Calculated properties

Within DFT-LDA, Pb2Zn2STe3 in R3m is found to have an E_f of -0.24 eV per atom.
Zn2SSe in Cm (Cm order with 61% unlike pairs) was studied in PET-OMat-S (machine-learned potential), where its E_f equals -0.76 eV per atom.
Within DFT (PBEsol), CaAu4P2 in Cmmm is found to have an E_f of -0.36 eV per atom.
Within MACE-MPA-0 (machine-learned potential), Ga3Co4Fe in Pmmm, #47 is found to have an E_f of -0.23 eV per atom.
In5MgO8 in F-43m, #216 was studied in r2SCAN meta-GGA, where its E_f equals -1.92 eV per atom.
Within TPSS, NiCoAs in Pnma, #62 (remark: doubtful: it includes the strain energy of another functional's geometry) is found to have an E_f of -0.21 eV per atom.
Within r2SCAN meta-GGA, Sr5BaO6 in C2/m, #12 is found to have an E_f of -2.96 eV per atom.
AgLaAsF in P4/nmm, #129 was studied in DFT (PBEsol), where its E_f equals -1.91 eV per atom.
Within SG4, TaNbW2 in Pmmm is found to have an E_f of -0.06 eV per atom.
Au5YS4 in P-1 was studied in DFT (PBEsol), where its E_f equals -0.46 eV per atom.
Within r2SCAN meta-GGA, TaV2C in Cmcm is found to have an E_f of -0.46 eV per atom.
ScGe2BiTe5 in P3m1, #156 was studied in r2SCAN+rVV10, where its E_f equals -0.47 eV per atom.